Simulation summary

RPBE//r2SCAN+rVV10 predicts that the reaction Cu(dmap)2 → Cu(dmap)* + dmap* (Cu(dmap)2 = bis(1-dimethylamino-2-propoxo)copper) on clean Ru(0001) surface (slab cell with a surface area of 1.57 nm²) (remark: r2SCAN+rVV10 missed its lab check on barriers; a higher saddle may lie on the way) has a ΔE‡ relative to the separated reactants of -0.02 eV.
transition-state theory on optB88-vdW//r2SCAN+rVV10 gives bis(cyclopentadienyl)dimethylhafnium adsorbed on a full inhibitor layer of pyridine (bound by pyridine → C5H4N* + ½ H2; 4.7 per nm²), less one molecule per cell, on clean Cu(111) surface (cell footprint 1.48 nm², gas pressure set to 10 Pa) (remark: not checked against measurements; with estimated vibrations) a log10 of the fractional coverage of physisorbed or chemisorbed intact molecules in equilibrium with the gas at 250 °C, not counting reactions of -6.2.
transition-state theory on HSE06-D3(BJ)//r2SCAN+rVV10 predicts that tetrakis(dimethylamido)hafnium adsorbed on a full inhibitor layer of pinacolborane (bound by HBpin + H* → BC6H12O2* + H2; 1.7 per nm²), less one molecule per cell, on a-Si3N4 with 4.3 NH2/nm² and 4.3 NH/nm² (slab cell with a surface area of 1.16 nm²) (remark: not checked against measurements; crowded by its periodic images; one patch of a glass that a learned potential made; the slab has a lower form; with estimated vibrations) has an Arrhenius activation energy of molecular desorption at 250 °C of 1.25 eV, a base-10 logarithm of the rate constant for desorption of the intact molecule in s⁻¹ at 150 °C of 9.9 and a base-10 logarithm of the rate constant for desorption of the intact molecule in s⁻¹ at 250 °C of 12.7.
transition-state theory on optB88-vdW//r2SCAN+rVV10 gives (1-ethyl-1,4-cyclohexadiene)(ethylbenzene)ruthenium adsorbed on a-WO3 surface (4.1 OH nm⁻²) representing the native oxide of tungsten (cell footprint 1.46 nm², gas pressure set to 10 Pa) (remark: not checked against measurements; an electron probably moves on adsorption; crowded by its periodic images; one patch of a glass that a learned potential made; the adsorbed molecule is an ion) a log10 of the fractional coverage of physisorbed or chemisorbed intact molecules in equilibrium with the gas at 250 °C, not counting reactions of -0.9.
transition-state theory on ωB97M-V//r2SCAN+rVV10 predicts that HfCl4 adsorbed on a full inhibitor layer of methanethiol (bound by MeSH + OH* → CH3S* + H2O; 3.3 per nm²) on a-HfO2 with an OH site density of 6.7 sites/nm² (cell footprint 1.19 nm², gas pressure set to 10 Pa) (remark: not checked against measurements; one patch of a glass that a learned potential made; with estimated vibrations) has a log10 of the fractional coverage of physisorbed or chemisorbed intact molecules in equilibrium with the gas at 250 °C, not counting reactions of 0.0.
optB88-vdW//r2SCAN+rVV10 gives tetrakis(ethylmethylamido)hafnium adsorbed on TiN(111), with a full layer of O in the places of the next N, and H on one O in three (1.62 nm² cell) (remark: not checked against measurements) an adsorption energy for molecular (undissociated) adsorption, negative if favorable of -1.43 eV.
transition-state theory on optB88-vdW//r2SCAN+rVV10 gives (cyclopentadienyl)tris(dimethylamido)zirconium adsorbed on a full inhibitor layer of (dimethylamino)trimethylsilane (bound by SiMe3(NMe2) → SiC5H14N* + ½ H2; 2.0 per nm²) on clean W(110) surface (cell footprint 1.48 nm², gas pressure set to 10 Pa) (remark: not checked against measurements; with estimated vibrations) a log10 of the fractional coverage of physisorbed or chemisorbed intact molecules in equilibrium with the gas at 250 °C, not counting reactions of -6.4.
transition-state theory on optB88-vdW//r2SCAN+rVV10 gives the reaction Mo(PhEt)(PhEt·H)* + H2 → Mo(PhEt·H)(H2)* + PhEt (with the co-reactant's H-H bond parted) on amorphous SiO2 (4.1 OH per nm²) after chemisorption of Mo(PhEt)2 as O-Mo(PhEt)(PhEt·H)* at O-H* sites, with no ligand released (cell footprint 1.45 nm², gas pressure set to 10 Pa) (remark: not checked against measurements; a lower path may exist; one patch of a glass that a learned potential made; the precursor's own reaction is doubtful; the slab has a lower form) a log k (base 10, k in s⁻¹) for the surface reaction from the adsorbed state at 250 °C of 1.4.